DFT results

W2RuSe4 (P-1, #2) / PET-OMAD-S (machine-learned potential) / G_VRH: 30.10 GPa / E_VRH: 74.37 GPa / ν_H: 0.235 / longitudinal sound velocity v_l (polycrystalline): 3.134 km s⁻¹ / isotropic aggregate V_S: 1.843 km s⁻¹ / elastic-constant Debye temperature T_D: 220.4 K
Ag4CdGe2S7 (Cc, #9), Si-for-S substitution (Si_{S}) (site 7 of 7), 1/14 substitution / r2SCAN / substitution energy E_sub: 2.46 eV
Ti4GaC3 (P63/mmc), N substituting for C (site 2 of 2), 16.7% N / vdW-DF-cx / density of states within about 0.4 eV of the Fermi energy: 0.322 states/eV per atom
TaRhP (Pnma, #62), Sb-for-P substitution (Sb_{P}), 1/8 substitution / r2SCAN / density of states within about 0.4 eV of the Fermi energy: 0.494 states/eV per atom
HfVO4 (I4_1md, #109) / LDA / volume: 10.7 Å³/atom
HfTi4C2N3 (R3m, #160), P-for-C substitution (P_{C}) (next to 6 Ti), 1/8 substitution / r2SCAN / substitution energy E_sub: 1.73 eV
L1₂-ordered Pt3Ag / MN15-L / density of states within about 0.4 eV of the Fermi energy: 0.784 states/eV per atom
KNaPH (P3m1, #156) / TM / CBM effective mass: 0.27 mₑ
Hf2ZrSnSe8 (P2/m, #10), Sb-for-Se substitution (Sb_{Se}) (site 3 of 4), 1/16 substitution / r2SCAN+D3(BJ) / substitution energy E_sub: 1.86 eV
Y4HfN5(110) surface (I4/m, #87), thickness t = 21.3 Å / r2SCAN+SOC / density of states within about 0.2 eV of the Fermi energy: 0.204 states/eV per atom
Y4Rh3Pd (P4/mmm, #123) / HSE06 / density of states within about 0.4 eV of the Fermi energy: 0.437 states/eV per atom
V3Al (Pm-3n, #223) / HSE06 / calculated energy gap: 0.00 eV; vs observed: band gap = 0 eV (A15, a metal, no gap)
Al2Ga4Te3S3 (Cm) / SCAN+rVV10 / reciprocal of the direction-averaged inverse hole effective mass: 0.551 mₑ
Mg3CdZn2S6 (R3m, #160), neutral missing Mg atom (v_{Mg}) (site 2 of 3), vs. pure elements, 48 atoms/cell / r2SCAN / E_form: 6.28 eV
CaZnIn4(110) surface (Cmcm, #63), thickness t = 8.6 Å / HISS / work function Φ: 3.77 eV
MnHfAs2O8 (I-4m2, #119), neutral missing As atom (v_{As}) (site 2 of 2), cell size N_atoms = 36 / DSH (remark: not the ground state; doubtful) / calculated widest DOS gap near the Fermi level E_F: 2.044 eV / calculated energy of the lowest unoccupied state relative to the highest occupied state: 2.044 eV / total spin magnetic moment of the cell: 10 Bohr magnetons / largest on-site spin moment: 4.496 Bohr magnetons